DFT results

We ran DFT-PBEsol on AgScTa (P4/nmm) and found that its density of states within about 0.2 eV of the Fermi energy is 0.790 states/eV per atom, its G<sub>Hill</sub> is 48.92 GPa, its E<sub>Hill</sub> is 128.0 GPa, its elastic stiffness constant C<sub>11</sub> is 148.2 GPa, its elastic stiffness constant C<sub>12</sub> is 86.18 GPa and its elastic stiffness constant C<sub>13</sub> is 91.81 GPa.

We ran rVV10 on Pt<sub>2</sub>SSe<sub>5</sub>Sn (P3m1) and found that its density of states within about 0.2 eV of the Fermi energy is 0.121 states/eV per atom, its G<sub>Hill</sub> is 23.46 GPa, its E<sub>Hill</sub> is 60.31 GPa, its elastic stiffness constant C<sub>11</sub> is 137.0 GPa, its elastic stiffness constant C<sub>12</sub> is 46.78 GPa and its elastic stiffness constant C<sub>13</sub> is 29.44 GPa.

When Ba2CaTaS6 (C2/m) is calculated with DFT-PBEsol, the density of states within about 0.2 eV of the Fermi energy is 0.616 states/eV per atom, the G<sub>Hill</sub> is 15.77 GPa, the E<sub>Hill</sub> is 43.19 GPa, the Poisson's ratio (Hill) is 0.369, the v<sub>L</sub> (polycrystal) is 4.056 km s⁻¹ and the S-wave velocity of the polycrystalline material is 1.847 km s⁻¹.

We ran DFT (LDA) on Nb2CrMn (Fm-3m) and found that its density of states within about 0.2 eV of the Fermi energy is 0.778 states/eV per atom.

When Co<sub>2</sub>Ge<sub>2</sub>Lu (I4/mmm) (+1.5% [001] uniaxial strain) is calculated with DFT (LDA), the density of states within about 0.2 eV of the Fermi energy is 0.549 states/eV per atom, the elastic strain energy is 1.333 meV/atom and the uniaxial stress σ (positive in tension) is 2.386 GPa.

We ran MS-PBEl on V3Ru (Immm) (on the lattice of Nb3Ru) and found that its density of states within about 0.2 eV of the Fermi energy is 0.845 states/eV per atom and its average electron speed at the Fermi level is 3.229 10⁵ m/s.

We ran BLYP on Tl (P63/mmc) and found that its density of states within about 0.2 eV of the Fermi energy is 0.556 states/eV per atom and its average electron speed at the Fermi level is 8.599 10⁵ m/s.

When InPdPtY (F-43m) is calculated with DFT-PBEsol, the density of states within about 0.2 eV of the Fermi energy is 0.470 states/eV per atom, the average electron speed at the Fermi level is 7.052 10⁵ m/s, the G<sub>Hill</sub> is 31.58 GPa, the E<sub>Hill</sub> is 87.64 GPa, the elastic stiffness constant C<sub>11</sub> is 155.2 GPa and the elastic stiffness constant C<sub>12</sub> is 117.3 GPa.